monoclinic HfGeSiSe<sub>6</sub> in P2, no. 3 | HSE06@PBE | theoretical energy band gap: 1.48 eV
orthorhombic V<sub>2</sub>SrP<sub>2</sub>O<sub>10</sub> in Fdd2, no. 43 | r2SCAN | magnetic moment per atom: 0.13 μ_B/atom
trigonal ordered HgSe<sub>0.5</sub>Te<sub>0.5</sub> in P3m1, no. 156 | PBE | ρ: 7.437 g/cm^3 | mean NN distance: 2.759 angstrom | length of lattice vector a: 4.573 angstrom | unit-cell parameter c: 7.494 angstrom | mean Hg-site bond distance (CN = 4): 2.805 angstrom
cubic molybdenum (Mo) in Fm-3m, no. 225 | PBE | density of states within about 0.2 eV of the Fermi energy: 1.276 states/eV per atom | mean carrier speed at the Fermi energy: 5.357 10⁵ m/s
trigonal ScInO<sub>3</sub> in P3m1, no. 156 | GW (G₀W₀@PBE) | theoretical minimum direct energy gap: 2.120 eV
orthorhombic SnPb<sub>3</sub>O<sub>4</sub> in Imma, no. 74 | SevenNet-l3i5 (machine-learned potential) (remark: doubtful: it includes the strain energy of another functional's geometry) | E<sub>form</sub>: -1.17 eV/atom
cubic LaTiO3 in Pm-3m | r2SCAN+rVV10 | density of states within about 0.2 eV of the Fermi energy: 0.411 states/eV per atom
HfMoS<sub>4</sub>, two-dimensional structure | PBE | electron work function: 6.18 eV
VNiSb in F-43m | PBE | cell volume per atom: 17.1 Å3/atom
trigonal Co<sub>3</sub>Cu<sub>2</sub> in P-3m1, no. 164, on the lattice of Cu2Al3 | PBE | magnetic moment per atom: 1.09 μ_B/atom
trigonal WNbSSe<sub>3</sub> in P3m1, no. 156 | PET-MAD-S 1.6 (machine-learned potential) (remark: doubtful: it includes the strain energy of another functional's geometry) | E<sub>form</sub>: -0.84 eV/atom
NbRuCo2 in Pmm2 | PET-OMat-S (machine-learned potential) (remark: without LO-TO splitting) | highest optical phonon frequency at Γ: 238 1/cm
In2SeS in Pmn21 | MACE-MPA-0 (machine-learned potential) | Voigt–Reuss–Hill shear modulus: 11.30 GPa | VRH Young's modulus: 28.59 GPa | Poisson's ratio from the Hill-averaged bulk and shear moduli: 0.266 | aggregate compressional wave velocity V<sub>P</sub>: 2.601 km s⁻¹ | aggregate shear-wave velocity V<sub>S</sub>: 1.470 km s⁻¹ | Debye temperature from elastic constants: 162.1 K
tetragonal V<sub>2</sub>GdLaO<sub>8</sub> in I-4m2, no. 119 | MACE-MPA-0 (machine-learned potential) | Voigt–Reuss–Hill shear modulus: 38.56 GPa | VRH Young's modulus: 104.0 GPa | second-order elastic constant C<sub>11</sub>: 189.6 GPa | second-order elastic constant C<sub>12</sub>: 39.01 GPa | second-order elastic constant C<sub>13</sub>: 81.28 GPa | second-order elastic constant C<sub>33</sub>: 283.0 GPa
trigonal NbW<sub>2</sub>C<sub>3</sub> in P-3m1, no. 164 | LDA | total density of states (TDOS) at E<sub>F</sub>: 0.426 states/eV per atom
orthorhombic ordered W<sub>0.375</sub>Mo<sub>0.625</sub>N in Pmm2, no. 25, Pmm2 order with 31% unlike pairs | r2SCAN+SOC | theoretical energy band gap: 0.00 eV